Simulation summary

## added Mo atom in a-Ru₈₀P₂₀, relaxed from the largest voids, site-averaged
r2SCAN results
remark: this method missed its lab check; a learned potential made the glass; single hops understate the barrier to diffusion
smallest single-jump activation barrier: 1.47 eV

## added Ag atom in a-W₃₆Si₁₄N₅₀, relaxed from the largest voids, site-averaged
RPBE on r²SCAN geometries results
remark: the same calculation in r2SCAN missed its lab check; a learned potential made the glass; single hops understate the barrier to diffusion
smallest single-jump activation barrier: 1.03 eV
solution energy at the saddle point of the lowest-barrier hop, relative to bulk Ag: 2.37 eV

## added Rh atom in a-TiN, relaxed from the largest voids, site-averaged
PBEsol on r²SCAN geometries results
remark: the same calculation in r2SCAN missed its lab check; a learned potential made the glass; single hops understate the barrier to diffusion
smallest single-jump activation barrier: 1.73 eV
solution energy at the saddle point of the lowest-barrier hop, relative to bulk Rh: 2.10 eV

## added Tl atom in a-Pd₇₈Cu₆Si₁₆, relaxed from the largest voids, site-averaged
PBEsol on r²SCAN geometries results
remark: the same calculation in r2SCAN missed its lab check; a learned potential made the glass; single hops understate the barrier to diffusion
smallest single-jump activation barrier: 1.00 eV

## an extra Na atom in amorphous W2N, relaxed from the largest voids, mean over sites
RPBE on r²SCAN geometries results
remark: the same calculation in r2SCAN missed its lab check; a learned potential made the glass; other atoms move most in some hops; single hops understate the barrier to diffusion
smallest single-jump activation barrier: 1.58 eV
solution energy at the saddle point of the lowest-barrier hop, relative to bulk Na: 2.67 eV

## added B atom in a-Ta₅₀Si₂₀N₃₀, relaxed from the largest voids, site-averaged
r2SCAN results
remark: this method missed its lab check; a learned potential made the glass; the glass settled further at some sites; some hops don't start from their lowest state; single hops understate the barrier to diffusion
smallest single-jump activation barrier: 0.95 eV
solution energy at the saddle point of the lowest-barrier hop, relative to bulk B: 1.34 eV

## added P atom in a-Ta₃₆Si₁₄N₅₀, relaxed from the largest voids, site-averaged
r2SCAN results
remark: this method missed its lab check; a learned potential made the glass; the glass settled further at some sites; single hops understate the barrier to diffusion
smallest single-jump activation barrier: 1.23 eV
solution energy at the saddle point of the lowest-barrier hop, relative to bulk P: 1.62 eV

## added Li atom in a-Ti₃₇Al₂₇C₃₆, relaxed from the largest voids, site-averaged
PBEsol on r²SCAN geometries results
remark: the same calculation in r2SCAN missed its lab check; a learned potential made the glass; single hops understate the barrier to diffusion
smallest single-jump activation barrier: 1.03 eV
solution energy at the saddle point of the lowest-barrier hop, relative to bulk Li: 1.06 eV

## an extra Cu atom in amorphous W50Si20N30, relaxed from the largest voids, mean over sites
PBEsol on r²SCAN geometries results
remark: the same calculation in r2SCAN missed its lab check; a learned potential made the glass; the glass settled further at some sites; other atoms move most in some hops; single hops understate the barrier to diffusion
smallest single-jump activation barrier: 0.95 eV
solution energy at the saddle point of the lowest-barrier hop, relative to bulk Cu: 1.51 eV

## added Sn atom in a-Ti₃₇Al₂₇C₃₆, relaxed from the largest voids, site-averaged
r2SCAN results
remark: this method missed its lab check; a learned potential made the glass; other atoms move most in some hops; some hops don't start from their lowest state; single hops understate the barrier to diffusion
smallest single-jump activation barrier: 1.24 eV
solution energy at the saddle point of the lowest-barrier hop, relative to bulk Sn: 2.58 eV

## added Mo atom in a-Ta₃₆Si₁₄N₅₀, relaxed from the largest voids, site-averaged
PBEsol on r²SCAN geometries results
remark: the same calculation in r2SCAN missed its lab check; a learned potential made the glass; the electronic state varies in some hops; the glass settled further at some sites; single hops understate the barrier to diffusion
smallest single-jump activation barrier: 1.47 eV
solution energy at the saddle point of the lowest-barrier hop, relative to bulk Mo: 1.74 eV

## added Al atom in a-W₃₆Si₁₄N₅₀, relaxed from the largest voids, site-averaged
PBEsol on r²SCAN geometries results
remark: the same calculation in r2SCAN missed its lab check; a learned potential made the glass; the glass settled further at some sites; single hops understate the barrier to diffusion
smallest single-jump activation barrier: 1.21 eV
solution energy at the saddle point of the lowest-barrier hop, relative to bulk Al: 0.06 eV

## added Cu atom in a-Ru₅₀Ti₅₀, relaxed from the largest voids, site-averaged
r2SCAN results
remark: this method missed its lab check; a learned potential made the glass; some hops don't start from their lowest state; the glass settled further at some sites; single hops understate the barrier to diffusion
smallest single-jump activation barrier: 0.91 eV

## an extra Mo atom in amorphous Ru37Ta37N26, relaxed from the largest voids, mean over sites
RPBE on r²SCAN geometries results
remark: the same calculation in r2SCAN missed its lab check; a learned potential made the glass; single hops understate the barrier to diffusion
smallest single-jump activation barrier: 1.16 eV
solution energy at the saddle point of the lowest-barrier hop, relative to bulk Mo: 2.36 eV

## added Hf atom in a-Ta₄N₅, relaxed from the largest voids, site-averaged
RPBE on r²SCAN geometries results
remark: the same calculation in r2SCAN missed its lab check; a learned potential made the glass; the glass settled further at some sites; some hops don't start from their lowest state; some hops end in hardly any well; single hops understate the barrier to diffusion
smallest single-jump activation barrier: 1.70 eV
solution energy at the saddle point of the lowest-barrier hop, relative to bulk Hf: 0.74 eV

## an extra Ir atom in amorphous Ru72B28, relaxed from the largest voids, mean over sites
RPBE on r²SCAN geometries results
remark: the same calculation in r2SCAN missed its lab check; a learned potential made the glass; single hops understate the barrier to diffusion
smallest single-jump activation barrier: 1.80 eV